Computed values

HSE06 run on rhombohedral Bi6In12Ag(0001) surface (R-3), slab thickness = 9.2 Å finished: calculated energy gap = 0.0 eV
HISS run on tetragonal In2YBa (P4/mmm), Sr-on-Ba substitution (Sr_Ba), 1 in every 8 substituted finished: average DOS within approximately ±0.4 eV of the Fermi level = 0.508 states/eV per atom
HSE12s run on monoclinic Rh7Nb3(100) surface (C2/m), slab thickness = 13.7 Å finished: average DOS within approximately ±0.2 eV of the Fermi level = 0.513 states/eV per atom
HSE06+D3(BJ) run on SiGe3S8 (P1) finished: calculated energy gap = 3.6 eV
HSE06 run on hexagonal Pb3CdZr5 (P63/mcm) finished: average DOS within approximately ±0.4 eV of the Fermi level = 0.587 states/eV per atom
HSEsol run on triclinic Al5Ag4(010) surface (P-1), slab thickness = 8.5 Å (remark: doubtful: it includes the strain energy of another functional's geometry) finished: surface energy = 1.0 J m⁻²
HSE06 run on tetragonal In5RhYb (P4/mmm), neutral C in an interstitial position (C_i), 28 atoms per supercell, pure elements as reference (remark: doubtful: it includes the strain energy of another functional's geometry) finished: formation enthalpy = 2.6 eV
rVV10 run on NbMo2ReS8 (Pmm2), neutral Mo vacancy (site 1 of 2), 24-atom cell, from the pure elements finished: formation enthalpy = 4.7 eV
r2SCAN run on TlSe-type GaInTe2, Rh-on-Ga substitution (Rh_Ga), 1 in every 8 substituted finished: energy of substitution = 1.6 eV
MS0 run on monoclinic Zn6S2Se3Te (Cm), Sb-on-Se substitution (Sb_Se) (site 2 of 3), 1 in every 9 substituted finished: calculated largest spacing between adjacent energy levels near the Fermi level = 1.310 eV, calculated energy gap between occupied and unoccupied states = 0.000 eV
PBEsol run on MgIn2Se4 (I-42m), (101) surface, 20.7 Å film finished: EA = 5.0 eV
optB88-vdW run on rhombohedral HfYN2(11-20) surface (R-3m), slab thickness = 4.9 Å (remark: doubtful: it includes the strain energy of another functional's geometry) finished: surface energy = 2.9 J m⁻²